Calculations on a (001)-oriented RbAgS$_{3}$ surface (C2/c, #15) (7.0 Å film) with PET-OMat-S (machine-learned potential) yield a specific surface energy of 0.06 J m-2. With r2SCAN+rVV10, we obtain for a (100)-oriented La$_{3}$Ni$_{2}$Ge$_{2}$ surface (Immm, #71) (8.5 Å film) a specific surface energy of 1.31 J m-2. Calculations on a (001)-oriented ordered CaSe$_{0.8}$Te$_{0.2}$ surface (I4/m, #87) (6.0 Å film) with PBEsol+D3 (remark: doubtful: it includes the strain energy of another functional's geometry) yield a specific surface energy of 0.60 J m-2. Calculations on a (100)-oriented Ba$_{6}$CaMg surface (I4/mmm, #139) (15.9 Å film) with HSE12s (remark: doubtful: it includes the strain energy of another functional's geometry) yield a specific surface energy of 0.32 J m-2. With HSE, we obtain for a (0001)-oriented Ta$_{2}$Nb$_{5}$ surface (R-3m, #166) (13.3 Å film) (remark: doubtful: it includes the strain energy of another functional's geometry) a specific surface energy of 2.89 J m-2. With N12, we obtain for the (101) surface of YRhPO (P4/nmm) (10.5 Å film) (remark: doubtful: it includes the strain energy of another functional's geometry) a specific surface energy of 1.10 J m-2. Calculations on the (10-10) surface of CeBr3 (P63/m) (13.8 Å film) with r²SCAN (remark: doubtful: it includes the strain energy of another functional's geometry) yield a specific surface energy of 0.07 J m-2. Calculations on a (101)-oriented RuRh$_{2}$Ga$_{3}$ surface (P4/mmm, #123) (8.5 Å film) with PET-MAD-S 1.6 (machine-learned potential) yield a specific surface energy of 2.17 J m-2. Calculations on a (001)-oriented AlSn$_{4}$ surface (Ccce, #68) (9.9 Å film) with HSE (remark: doubtful: it includes the strain energy of another functional's geometry) yield a specific surface energy of 0.41 J m-2. With HISS, we obtain for a (111)-oriented BaBi$_{3}$ surface (Pm-3m, #221) (5.8 Å film) (remark: doubtful: it includes the strain energy of another functional's geometry) a specific surface energy of 0.28 J m-2. With HSE, we obtain for a (001)-oriented V$_{3}$Cu$_{2}$ surface (I4/mmm, #139) (13.7 Å film) (remark: doubtful: it includes the strain energy of another functional's geometry) a specific surface energy of 2.02 J m-2. Calculations on a (010)-oriented UReB$_{4}$ surface (Cmmm, #65) (13.9 Å film) with HSE (remark: doubtful: it includes the strain energy of another functional's geometry) yield a specific surface energy of 2.95 J m-2. With DFT-LDA, we obtain for a (100)-oriented Co$_{4}$Ni$_{5}$ surface (I4/mmm, #139) (3.7 Å film) (remark: doubtful: it includes the strain energy of another functional's geometry) a specific surface energy of 3.31 J m-2. Calculations on a (0001)-oriented hexagonal Gd$_{2}$O$_{3}$ surface (P-3m1, #164) (17.5 Å film) with rigid-ion Morse (force field) yield a specific surface energy of 0.55 J m-2. With PET-OMat-S (machine-learned potential), we obtain for a (100)-oriented BaAgSi surface (Immm, #71) (4.5 Å film) a specific surface energy of 0.59 J m-2. Calculations on a (001)-oriented TaMoB surface (Cmcm, #63) (7.9 Å film) with SevenNet-0 (machine-learned potential) yield a specific surface energy of 2.84 J m-2. Calculations on a (10-10)-oriented InGeO$_{3}$ surface (P-31m, #162) (18.5 Å film) with HSE yield a specific surface energy of 1.06 J m-2. Calculations on a (001)-oriented LaCrF$_{6}$ surface (Fm-3m, #225) (4.2 Å film) with r2SCAN+SOC (remark: doubtful: it includes the strain energy of another functional's geometry) yield a specific surface energy of 0.69 J m-2. With HSE, we obtain for a (11-20)-oriented PdAu$_{3}$In$_{3}$Sn$_{3}$ surface (P3m1, #156) (6.7 Å film) (remark: doubtful: it includes the strain energy of another functional's geometry) a specific surface energy of 0.72 J m-2. With r²SCAN, we obtain for a (100)-oriented Cs$_{2}$PtH$_{4}$ surface (P4$_{2}$/mnm, #136) (15.2 Å film) a specific surface energy of 0.19 J m-2. Calculations on a (001)-oriented Pt$_{8}$PdAl$_{2}$ surface (C2/m, #12) (17.8 Å film) with GGA-PBEsol yield a specific surface energy of 2.09 J m-2. With HSE, we obtain for a (10-10)-oriented In$_{5}$AlAs$_{6}$ surface (P31m, #157) (19.1 Å film) a specific surface energy of 0.49 J m-2. With GGA-PBEsol, we obtain for the (010) surface of Ni3AgSn2Sb (Cm) (10.3 Å film) a specific surface energy of 1.11 J m-2. Calculations on a (001)-oriented La$_{3}$Pt$_{2}$Si$_{4}$ surface (C2/m, #12) (8.3 Å film) with GGA-PBEsol yield a specific surface energy of 1.23 J m-2.